{"formula": "(131)-oriented Zr₅TaC₆ surface", "sg": "No. 12", "xc": "r2SCAN", "work function [eV]": 3.67}
{"formula": "Ta6Zn7", "sg": "R-3m", "case": "(10-14) surface", "xc": "r2SCAN", "work function [eV]": 4.19}
{"formula": "(100)-oriented ZrRhCu₂ surface", "sg": "No. 59", "xc": "r2SCAN+rVV10", "work function [eV]": 4.48}
{"formula": "(310)-oriented ScZr₂Ga₂ surface", "sg": "No. 127", "xc": "r2SCAN", "work function [eV]": 3.79}